DFT results

| crystal | space group | measured | functional | formation energy [eV per atom] |
|---|---|---|---|---|
| Li₃AsSe₄ | I4̄2m | - | r2SCAN | -0.8 |
| Be₂SO₄F₂ | I4̄2m | - | r2SCAN | -2.5 |
| Cu₆Gd₂P₅ | I4/mmm | - | r2SCAN | -0.6 |
| ThOSe | P4/nmm | - | r2SCAN+rVV10 | -3.3 |
| SnCsCl₃ | P3̄m1 | - | PBE | -1.4 |
| Be₂Re₂Si | I4/mmm | - | r2SCAN | 0.2 |
| PbAgF₈ | P2/m | - | r2SCAN | -1.4 |
| CrAgP₂Se₆ | Fdd2 | - | PBE | -0.2 |
| CdBaOSe | P6₃mc | - | r2SCAN+rVV10 | -1.9 |
| Sn₃PdIr₂Y₃ | P6̄2m | - | r2SCAN | -0.9 |
| GdMg5Bi4 | P-3m1 | - | r2SCAN+rVV10 | -0.4 |
| Ni₄FeLa | Cmmm | Ni4FeLa (CaCu5 type, P6/mmm): formation enthalpy = -129.7 kJ/mol (298 K, calorimetry) | PBE | -0.2 |
| Sn₂NiCoNb₂ | P4̄m2 | - | r2SCAN | -0.2 |
| Cs2PdBi2 | Cmcm | - | r2SCAN | -0.5 |
| NbON | P21/c | - | HSE06 | -1.8 |
| PbSe | P6₃/mmc | PbSe (Fm-3m): formation enthalpy = -25.1 kcal/mol (298 K, hot-zone calorimetry) | r2SCAN+rVV10 | -0.6 |
| Pd₃FeTl₂S₆ | P3̄m1 | - | r2SCAN | -0.5 |
| Fe₂CuKS₄ | P2 | - | r2SCAN | -0.8 |
| Pb2HgF6 | P-62m | - | r2SCAN | -2.2 |
| CoBr2 | Pnnm | CoBr2 (P-3m1): formation enthalpy = -55.5 kcal/mol, or -0.802 eV/atom (298 K) | r2SCAN+U | -0.6 |
| ZrPtSi | Pnma | - | r2SCAN | -1.2 |
| SnLiN | R3m | - | vdW-DF-cx | -0.3 |
| Nb₅Sr₂O₉ | P4/mmm | - | r2SCAN | -2.8 |
| Mo₂NbRbTe₃ | P2₁/m | - | PBE | -0.5 |
| WCuLi₃O₅ | P1̄ | - | r2SCAN | -2.0 |
| NaCs₃Te | Pnma | - | PBE | -0.6 |
| GaCo₄Fe₂Si | I4₁/amd | - | r2SCAN | -0.4 |
| AlFrHBr₃ | P2₁/c | - | HSE06+D3 | -1.3 |
| IrAgPb | Pnma | - | r2SCAN | 0.4 |
| GdAgGe | P-62m | - | r2SCAN+rVV10 | -0.7 |
| SnSr₂I₆ | P3̄m1 | - | r2SCAN+rVV10 | -1.5 |
| Al₄O₅F₂ | Amm2 | - | PBE | -3.0 |